rhombohedral KInS$_2$ (No. 166) | r²SCAN (remark: without LO-TO splitting) | highest zone-center phonon frequency 289 cm⁻¹
monoclinic ZrTeSe$_4$ (No. 12) | r2SCAN+D3(BJ) (remark: without LO-TO splitting) | highest zone-center phonon frequency 240 cm⁻¹
monoclinic C$_2$CuN$_2$S$_2$ (No. 14) | HSE06+D3(BJ) (remark: without LO-TO splitting) | highest zone-center phonon frequency 2242 cm⁻¹
tetragonal ordered Sc$_3$Au$_2$Al$_{0.5}$In$_{0.5}$ (No. 139) | PET-OMat-S (machine-learned potential) (remark: without LO-TO splitting) | highest zone-center phonon frequency 269 cm⁻¹